Computed values

TlCa5Ge9O24 [P1] / HSE / density: 5.21 g/cc